Calculated properties

crystal, case, method, remark, result
amorphous In-Ga mixed oxide with a molar In-to-Ga ratio of 1:5, "O atom (bonded to 3 Ga; 3.06 Å from the defect) at an O vacancy (charge 0; the missing O was bonded to 1 In and 2 Ga; nearest metals Ga at 1.5 Å, In at 1.8 Å, Ga at 2.3 Å, Ga at 3.2 Å and Ga at 3.4 Å)", DFT-r2SCAN, such values missed their lab check; a learned potential made the glass, quadrupole coupling C_Q of ¹⁷O 5.33 MHz; field-gradient asymmetry η 0.67
vacant oxygen site near the boundary between amorphous SiO2 and the (-201) face of β-phase Ga2O3, "0.4 Å into the amorphous SiO2 from interface 1, total charge 0, reaction: the O vacancy + H2 → 2 H on its cations", HISS + transition-state theory with a kT/h prefactor, one path at one site in one model; not checked against measurements, log10 of the zero-point-corrected forward rate per second (at 125 °C) 8.1; log10 of the zero-point-corrected forward rate per second (at 400 °C) 10.3; log10 of the zero-point-corrected reverse rate per second (at 125 °C) -28.7; log10 of the zero-point-corrected reverse rate per second (at 400 °C) -11.4
coherent epitaxial film of Al0.25Ga0.75N on the (0001) surface of GaN, "N vacancy (charge -1; 6.2 Å into the GaN from the interface at the N face (000-1) of GaN; nearest its centre are Ga at 1.8 Å, Ga at 1.8 Å and Ga at 1.8 Å) in a stack", PBEsol on HSE06 geometries, atoms' shifts narrowly missed their lab check; one small model of the interface; the alloy is an ordered stand-in, initial-state Ga 2p binding-energy shift caused by the defect (mean over 4 atoms 1.8 Å from the defect's centre) -0.28 eV; initial-state N 1s binding-energy shift caused by the defect (mean over 3 atoms 3.0 Å from the defect's centre) -0.19 eV; initial-state N 1s binding-energy shift caused by the defect (mean over 2 atoms 3.1 Å from the defect's centre) -0.25 eV; initial-state N 1s binding-energy shift caused by the defect (mean over 2 atoms 3.2 Å from the defect's centre) -0.42 eV; initial-state Ga 2p binding-energy shift caused by the defect (one atom 3.2 Å from the defect's centre) -0.37 eV; initial-state N 1s binding-energy shift caused by the defect (mean over 4 atoms 3.3 Å from the defect's centre) -0.47 eV
an extra Mo atom in amorphous SrTiO3, "charge +2, Fermi level at mid-gap, mean over cells' lowest sites", PBEsol on r2SCAN geometries, not checked against measurements; a learned potential made the glass; charge or spin leaves the guest in some cells; this method may prefer other sites, solution energy (against bulk Mo) 1.23 eV; solution energy (against a free Mo atom) -5.89 eV
elementary step SiFI* + * → SiF* + I* on Mo5Si3(110) with Si termination, -, harmonic transition-state theory on r2SCAN+rVV10//rev-vdW-DF2, the same calculation in rev-vdW-DF2 missed its lab check on barriers, "log10 of the forward rate constant in s⁻¹ (200 °C) 9.1; log10 of the forward rate constant in s⁻¹ (300 °C) 9.7; log10 of the forward rate constant in s⁻¹ (400 °C) 10.1; log10 of the backward rate constant in s⁻¹ (300 °C, per site at unit coverages) 4.3"
SiHCl3* dissociation to SiCl3* + H* on the (10-12) face of Si-terminated TaSi2 carrying 7.9 CH3O per nm², 1.53 nm² of surface per periodic cell, harmonic transition-state theory on RPBE//rev-vdW-DF2, "the layer has a lower arrangement that the search missed; the surface itself rearranges; counts from the reactant's rearranged layer; the search may have missed a lower arrangement of the layer; may include a further rebuilding of the surface; the barrier may be too low, as DFT didn't follow the whole path; may be too fast, as any rise to the separated fragments isn't counted", "log10 of the reaction probability per collision from the gas (300 °C, if the layer doesn't block it) -13.6"
bare Pt(111), "C atom (bonded to 3 H and C) of intact adsorbed EtOH, coverage 0.94 per nm²", PBEsol ΔSCF on r2SCAN+rVV10 geometries, not checked against measurements, "core-level C 1s binding-energy shift (relative to C bonded to 3 H and C in gaseous EtOH, after adding the adsorbate-free surface's work function) -0.94 eV"
vacuum-separated ZrO2 (100) slab containing 6 cation planes and constructed from the antipolar orthorhombic structure (space group Pbca), "top and bottom surfaces each with 1 × (3 O removed, 2 N put in their place) per 27 Å² in-plane cell, indices in the 10.1 × 5.3 × 5.1 Å basis", one-shot HSE06 on r2SCAN+rVV10 orbitals and geometries, not checked against measurements; the bare film is only metastable, "energy change from the bare film (per 3 O replaced by 2 N, taking up NH3 and giving off H2O, negative if favorable) 4.492 eV; change in ionisation energy from the bare film (from the bulk band edge, mean of both faces) -1.64 eV"